PBEsol gives the solute In on the (111) surface of Co (space group Fm-3m) (unreconstructed, with the B step (close-packed, with a triangular microfacet), on the vicinal (332) surface with terraces 11.3 Å wide, one In per 7.3 Å of step, with In attached to the step as an adatom) a magnetic moment of In of 0.1 μB.